Simulation summary

PET-OMAD-S (machine-learned potential) predicts that Ga7N3Sb3As (P1) has a GH of 44.49 GPa, a VRH-averaged elastic modulus E of 113.7 GPa, a highest zone-center phonon frequency of the computed cell of 509.5 cm⁻¹, a Ga7N3As4–Ga7N3Sb4 mixing energy (R3 endmembers as reference) of 9.290 meV/atom, a VRH Poisson's ratio of 0.278 and a longitudinal acoustic velocity (polycrystalline average) of 4.842 km/s.
PET-MAD-S 1.6 (machine-learned potential) gives Mg2Rh3In (P4/mmm) a GH of 78.12 GPa, a VRH-averaged elastic modulus E of 193.7 GPa, a C11 of 221.3 GPa, a C12 of 78.37 GPa, a C13 of 75.17 GPa and a C33 of 217.2 GPa.
MACE-MPA-0 (machine-learned potential) gives FeNi6 (I4/mmm) a GH of 92.18 GPa, a VRH-averaged elastic modulus E of 240.4 GPa, a C11 of 351.6 GPa, a C12 of 88.91 GPa, a C13 of 168.1 GPa and a C33 of 285.0 GPa.
EAM (force field) gives Co4NiPt (P6/mmm) a GH of 61.76 GPa, a VRH-averaged elastic modulus E of 168.6 GPa, a C11 of 340.4 GPa, a C12 of 181.1 GPa, a C13 of 109.3 GPa and a C33 of 387.7 GPa.
EAM (force field) predicts that Au6Cu5 (Immm) has a GH of 25.61 GPa, a VRH-averaged elastic modulus E of 72.12 GPa, a VRH Poisson's ratio of 0.408, a longitudinal acoustic velocity (polycrystalline average) of 3.300 km/s, a transverse wave speed cT in a polycrystalline solid of 1.300 km/s and an elastic Debye temperature θD of 178.1 K.
MACE-MPA-0 (machine-learned potential) gives CrFe2Mo3 (Amm2) a GH of 94.37 GPa, a VRH-averaged elastic modulus E of 246.9 GPa, a highest zone-center phonon frequency of the computed cell of 244.4 cm⁻¹, a VRH Poisson's ratio of 0.308, a longitudinal acoustic velocity (polycrystalline average) of 6.146 km/s and a transverse wave speed cT in a polycrystalline solid of 3.237 km/s.
PET-OMat-S (machine-learned potential) gives Mn3Ni (P63/mmc) a GH of 116.7 GPa, a VRH-averaged elastic modulus E of 259.5 GPa, a C11 of 296.5 GPa, a C12 of 55.98 GPa, a C13 of 16.46 GPa and a C33 of 244.2 GPa.
MACE-MPA-0 (machine-learned potential) predicts that Tl2LiMnH6 (P-3m1) has a GH of 6.05 GPa, a VRH-averaged elastic modulus E of 16.05 GPa, a C11 of 24.56 GPa, a C12 of 14.55 GPa, a C13 of -0.37 GPa and a C33 of 65.98 GPa.
DFT-PBEsol predicts that BaCuCrTe3 (P21/m) has a GH of 21.07 GPa, a VRH-averaged elastic modulus E of 53.81 GPa, a largest local spin magnetic moment μ_spin of 3.051 μ_B, a VRH Poisson's ratio of 0.277, a longitudinal acoustic velocity (polycrystalline average) of 3.238 km/s and a transverse wave speed cT in a polycrystalline solid of 1.798 km/s.
PET-OMat-S (machine-learned potential) gives Sc5RhAu4 (P4/mmm) a GH of 34.32 GPa, a VRH-averaged elastic modulus E of 93.20 GPa, a C11 of 136.3 GPa, a C12 of 94.57 GPa, a C13 of 95.79 GPa and a C33 of 137.7 GPa.
PET-MAD-S 1.6 (machine-learned potential) predicts that AuBa2Ca (R3m) has a GH of 4.95 GPa, a VRH-averaged elastic modulus E of 13.18 GPa, a C11 of 20.87 GPa, a C12 of 8.36 GPa, a C13 of 9.41 GPa and a C33 of 21.71 GPa.
PET-OMat-S (machine-learned potential) gives Fe8HfIn2Zr5 (C2/m) a GH of 77.40 GPa, a VRH-averaged elastic modulus E of 197.2 GPa, a highest zone-center phonon frequency of the computed cell of 239.8 cm⁻¹, a Hf3Fe4In–Zr3Fe4In mixing energy (R-3m endmembers as reference) of -4.449 meV/atom, a VRH Poisson's ratio of 0.274 and a longitudinal acoustic velocity (polycrystalline average) of 5.322 km/s.
DFT-HSE06 gives AsO3Sc (R3m) a GH of 33.16 GPa, a VRH-averaged elastic modulus E of 88.90 GPa, a C11 of 188.5 GPa, a C12 of 106.8 GPa, a C13 of 54.78 GPa and a C33 of 98.77 GPa.
MACE-MPA-0 (machine-learned potential) predicts that GaPd3Sr (P4/nmm) has a GH of 27.09 GPa, a VRH-averaged elastic modulus E of 72.82 GPa, a C11 of 93.27 GPa, a C12 of 55.29 GPa, a C13 of 75.63 GPa and a C33 of 133.7 GPa.
DFT-PBEsol predicts that AgO4VZn (I-4) has a GH of 15.49 GPa, a VRH-averaged elastic modulus E of 42.99 GPa, a C11 of 80.20 GPa, a C12 of 47.94 GPa and a C13 of 59.83 GPa.
PET-OMAD-S (machine-learned potential) predicts that Ge7Pb2Si (Imm2) has a GH of 27.48 GPa, a VRH-averaged elastic modulus E of 70.34 GPa, a highest zone-center phonon frequency of the computed cell of 360.8 cm⁻¹, a PbSi4–PbGe4 mixing energy (Imm2 endmembers as reference) of -0.732 meV/atom, a VRH Poisson's ratio of 0.280 and a longitudinal acoustic velocity (polycrystalline average) of 3.819 km/s.
PET-OMat-S (machine-learned potential) gives Co2Ni8Zn (C2/m) a GH of 87.30 GPa, a VRH-averaged elastic modulus E of 226.4 GPa, a VRH Poisson's ratio of 0.297, a longitudinal acoustic velocity (polycrystalline average) of 5.808 km/s, a transverse wave speed cT in a polycrystalline solid of 3.121 km/s and an elastic Debye temperature θD of 466.6 K.
PET-OMat-S (machine-learned potential) predicts that HfO8TiV2 (Pm) has a GH of 24.73 GPa, a VRH-averaged elastic modulus E of 67.39 GPa, a highest zone-center phonon frequency of the computed cell of 955.0 cm⁻¹, a TiVO4–HfVO4 mixing energy (Pmc21 endmembers as reference) of -0.029 meV/atom, a VRH Poisson's ratio of 0.362 and a longitudinal acoustic velocity (polycrystalline average) of 5.669 km/s.
MACE-MPA-0 (machine-learned potential) predicts that Ba5O2Sb2 (C2/m) has a GH of 14.23 GPa, a VRH-averaged elastic modulus E of 36.37 GPa, a highest zone-center phonon frequency of the computed cell of 295.8 cm⁻¹, a VRH Poisson's ratio of 0.277, a longitudinal acoustic velocity (polycrystalline average) of 3.018 km/s and a transverse wave speed cT in a polycrystalline solid of 1.675 km/s.
DFT-r2SCAN gives KTlTe2 (I4/mcm) a GH of 10.33 GPa, a VRH-averaged elastic modulus E of 26.02 GPa, a C11 of 30.31 GPa, a C12 of 12.32 GPa, a C13 of 7.63 GPa and a C33 of 47.96 GPa.
PET-MAD-S 1.6 (machine-learned potential) gives Cd2RaSb2 (P-3m1) a GH of 16.92 GPa, a VRH-averaged elastic modulus E of 44.49 GPa, a C11 of 70.50 GPa, a C12 of 21.22 GPa, a C13 of 23.89 GPa and a C33 of 82.36 GPa.
PET-OMat-S (machine-learned potential) predicts that Au3CoCu2Sn6 (C2/m) has a GH of 25.24 GPa, a VRH-averaged elastic modulus E of 68.58 GPa, a VRH Poisson's ratio of 0.358, a longitudinal acoustic velocity (polycrystalline average) of 3.415 km/s, a transverse wave speed cT in a polycrystalline solid of 1.604 km/s and an elastic Debye temperature θD of 194.8 K.
MACE-MPA-0 (machine-learned potential) predicts that O8Pd3Zn2 (C2/m) has a GH of 37.38 GPa, a VRH-averaged elastic modulus E of 101.8 GPa, a VRH Poisson's ratio of 0.361, a longitudinal acoustic velocity (polycrystalline average) of 5.241 km/s, a transverse wave speed cT in a polycrystalline solid of 2.441 km/s and an elastic Debye temperature θD of 359.8 K.
MACE-MPA-0 (machine-learned potential) gives CrOs6W (P-3m1) a GH of 216.7 GPa, a VRH-averaged elastic modulus E of 547.7 GPa, a C11 of 675.5 GPa, a C12 of 203.6 GPa, a C13 of 238.0 GPa and a C33 of 775.2 GPa.
SevenNet-l3i5+D3(BJ) (machine-learned potential) gives BiCa2F2SbSe4 (Imma) a GH of 19.22 GPa, a VRH-averaged elastic modulus E of 51.92 GPa, a highest zone-center phonon frequency of the computed cell of 328.2 cm⁻¹, a CaBiSe2F–CaSbSe2F mixing energy (P4/nmm endmembers as reference) of 2.391 meV/atom, a VRH Poisson's ratio of 0.350 and a longitudinal acoustic velocity (polycrystalline average) of 3.870 km/s.
SevenNet-0 (machine-learned potential) gives HgMg2Se2Te (Cmc21) a GH of 14.13 GPa, a VRH-averaged elastic modulus E of 37.98 GPa, a VRH Poisson's ratio of 0.344, a longitudinal acoustic velocity (polycrystalline average) of 3.482 km/s, a transverse wave speed cT in a polycrystalline solid of 1.700 km/s and an elastic Debye temperature θD of 182.4 K.
DFT-PBEsol predicts that Cd2K2SSeTe (Cm) has a GH of 8.29 GPa, a VRH-averaged elastic modulus E of 21.86 GPa, a highest zone-center phonon frequency of the computed cell of 328.1 cm⁻¹, a K2Cd2STe2–K2Cd2SSe2 mixing energy (C2/m endmembers as reference) of 5.129 meV/atom, a VRH Poisson's ratio of 0.319 and a longitudinal acoustic velocity (polycrystalline average) of 2.733 km/s.
PET-OMat-S (machine-learned potential) gives CdZn3Se4 (I-42m) a GH of 24.24 GPa, a VRH-averaged elastic modulus E of 63.03 GPa, a C11 of 73.13 GPa, a C12 of 42.69 GPa, a C13 of 42.09 GPa and a C33 of 72.36 GPa.
EAM (force field) predicts that Co2Ni5Pd4 (C2/m) has a GH of 50.45 GPa, a VRH-averaged elastic modulus E of 136.8 GPa, a VRH Poisson's ratio of 0.356, a longitudinal acoustic velocity (polycrystalline average) of 4.741 km/s, a transverse wave speed cT in a polycrystalline solid of 2.242 km/s and an elastic Debye temperature θD of 322.9 K.
MACE-MPA-0 (machine-learned potential) predicts that Sc4IrCoNi2 (R-3m) has a GH of 51.13 GPa, a VRH-averaged elastic modulus E of 135.2 GPa, a C11 of 193.3 GPa, a C12 of 93.73 GPa, a C13 of 94.07 GPa and a C33 of 191.5 GPa.
MACE-MPA-0 (machine-learned potential) gives CoP2SrV (I-4m2) a GH of 31.43 GPa, a VRH-averaged elastic modulus E of 81.98 GPa, a C11 of 127.9 GPa, a C12 of 46.45 GPa, a C13 of 50.28 GPa and a C33 of 86.86 GPa.
SevenNet-0 (machine-learned potential) gives Sc3RhGaAl2Ge2 (Amm2) a GH of 25.66 GPa, a VRH-averaged elastic modulus E of 70.50 GPa, a VRH Poisson's ratio of 0.374, a longitudinal acoustic velocity (polycrystalline average) of 4.876 km/s, a transverse wave speed cT in a polycrystalline solid of 2.188 km/s and an elastic Debye temperature θD of 283.3 K.